Task: estimate the r2SCAN result for the Sn6AsTe3S2(010) surface in C2/m (12.7 Å film).
Answer: E_surf 0.16 J/m²

Q: What does MACE-MPA-0 (machine-learned potential) give for the (11-20) surface of Sc4C2SSe in P-6m2 (8.6 Å film)?
A: The E_surf is 1.61 J/m².

Q: What does MEAM (force field) give for the Pt4V(100) surface in I4/m (9.2 Å film)?
A: The E_surf is 3.20 J/m².

Task: estimate the MS1 result for the NiTiBaAs2(100) surface in I-4m2 (12.0 Å film) (remark: doubtful: it includes the strain energy of another functional's geometry).
Answer: E_surf 1.04 J/m²

Task: estimate the r2SCAN+SOC result for the (010) surface of Ca3Pd2Au in Cmmm (14.8 Å film).
Answer: E_surf 0.78 J/m²

Q: What does HSE06 give for the (100) surface of FeCo5Ni2 in I4/mmm (6.9 Å film) (remark: doubtful: it includes the strain energy of another functional's geometry)?
A: The E_surf is 1.87 J/m².

Task: estimate the HSE06 result for the AuSr2N(11-20) surface in R3m (3.8 Å film).
Answer: E_surf 0.46 J/m²

Task: estimate the r2SCAN result for the (0001) surface of Cu3Si in P63/mmc (10.2 Å film).
Answer: E_surf 1.26 J/m²

Task: estimate the MACE-MPA-0 (machine-learned potential) result for the (100) surface of ScRu2Ga2 in P4/mbm (10.6 Å film).
Answer: E_surf 1.92 J/m²

Task: estimate the r2SCAN+D4 result for the AuCuCs2I6(100) surface in I4/mmm (12.1 Å film) (remark: doubtful: it includes the strain energy of another functional's geometry).
Answer: E_surf 0.14 J/m²

Task: estimate the TM result for the LaO2(010) surface in Amm2 (3.7 Å film) (remark: doubtful: it includes the strain energy of another functional's geometry).
Answer: E_surf 0.93 J/m²

Q: What does r2SCAN+SOC give for the (100) surface of Au2Ag3 in Fdd2 (9.7 Å film) (remark: doubtful: it includes the strain energy of another functional's geometry)?
A: The E_surf is 0.79 J/m².